Computed values

According to r2SCAN with half a core hole, an O atom (neighbours Ga at 1.81 Å (which has 4 O), In at 2.04 Å (4 O), Zn at 2.40 Å (5 O); 3.43 Å from the defect) at an O vacancy (charge 0; the missing O was bonded to 1 In and 2 Zn; nearest metals In at 2.0 Å, Zn at 2.2 Å, Zn at 2.6 Å, Ga at 3.1 Å and Ga at 3.3 Å) in low-density a-InGaZnO4 (ρ = 4.75 g/cm³) (1 eV broadening, energy scale calibrated to ZnO's measured peak) (remark: such values missed their lab check; a learned potential made the glass; includes a lasting rearrangement of the glass) has an onset energy of the oxygen K-edge NEXAFS spectrum at the 0.25 Mb level of 530.88 eV, a spectral centroid Ec of the oxygen K-edge absorption in the range 528 to 548 eV of 538.31 eV, an O K-edge XAS peak position (1st of 2 peaks) of 532.5 eV and an absorption peak position E_peak at the O K edge (peak 2 of 2) of 535.5 eV.